Computed values

formula & space group & functional & result \\
\hline
Zn2SSe & P3m1 & GGA-PBEsol & calculated direct band gap 1.462 eV \\
Cd2Hg2STe3 & Pmm2 & HSE & calculated direct band gap 0.624 eV \\
GaAl2BAs4 & R3m & HSE12 & calculated direct band gap 1.113 eV; mh* (harmonic average over directions) 0.210 m0 \\
AgZn2GaTe4 & I-42m & GW (G0W0@r2SCAN) & calculated direct band gap 1.851 eV \\